Simulation summary

We ran r2SCAN+U+rVV10 on sodium sulfite (Na2SO3) (P-3) and found that its lattice thermal conductivity along the a axis at 300 K from the Boltzmann transport equation with r2SCAN+U is 1.47 W/(m K), its b-axis κL at 300 K from the phonon BTE with r2SCAN+U is 1.47 W/(m K), its κph ∥ c (300 K, BTE, r2SCAN with Hubbard U) is 1.05 W/(m K), its relative weight of four-phonon processes in the scattering of heat-conducting phonons at 300 K (r2SCAN+U Boltzmann transport) is 36.1 %, its Λ50 (r2SCAN+U phonon BTE, 300 K) is 5.3 nm and its κl,avg (300 K, isotopically pure, BTE, r²SCAN+U) is 1.33 W/(m K).